{"compound": "Cu4PtNi2Al", "space_group": "#166", "method": "PW91", "calculated band gap [eV]": 0.00}
{"compound": "Mg2AsI", "space_group": "#156", "system": "-0.75% (10-10) biaxial strain", "method": "DFT (PBEsol)", "calculated band gap [eV]": 1.60}